PBEsol predicts that a $\mathrm{Y_{Hf}}$ center in HfMnF$_6$ [Fm$\bar{3}$m, no. 225] (1 in 4) has a total spin magnetic moment of the cell of 19 Bohr magnetons and a largest atomic spin magnetic moment of 4.366 Bohr magnetons. r2SCAN predicts that a $\mathrm{Hf_{Ta}}$ center (site 3 of 3) in Ru$_3$Ta$_5$ [P4/mmm, no. 123] (1 in 20) has a mean density of states in a window of roughly ±0.4 eV centred on E$_F$ of 0.850 states/eV per atom.